According to SevenNet-0 (machine-learned potential), ZrW₂N₃ (Cm, No. 8) (remark: doubtful: it relaxed to a cell whose proportions differ from the given one's by over 8%) has a ΔEf of -0.62 eV/atom.
At the r²SCAN level, Au₂CdI₄ (P4̄2m, No. 111) shows a ΔEf of -0.39 eV/atom.
At the r²SCAN level, Sc₄PAsBiSb (P2/m, No. 10) shows a ΔEf of -1.30 eV/atom.
At the LDA level, BaCaSbBr (R3̄m, No. 166) shows a ΔEf of -1.77 eV/atom.